Computed values

compound, space group, system, functional, result
HfSnS4, C2/m, "bismuth atom occupying a tin lattice site, sublattice concentration 1/6", rVV10, substitution energy E_sub 0.59 eV
Hf4Zr4Ir4CoNi3, P-43m, -, DFT-r2SCAN, magnetic moment per atom 0.13 Bohr magnetons per atom